[r²SCAN] ordered Ge0.6Si0.4 (I-4m2): computed widest gap near the Fermi level = 0.681 eV, computed gap between filled and empty levels = 0.681 eV; vs expt.: Ge0.6Si0.4 (alloy, amorphous): optical gap 1.41 eV (film, hydrogenated alloy)
[PBEsol] GaSb3SnZn (Imm2): density of states within about 0.4 eV of the Fermi level = 0.105 states/eV per atom
[HSE06] SmLu3S8 (P1): net magnetic moment = 0.42 μB/atom
[HSE06] O6Pb2TiZr (R3m), gold-on-lead substitution (Au_Pb) (site 2 of 2), 1/8 substitution (remark: doubtful): computed widest gap near the Fermi level = 1.807 eV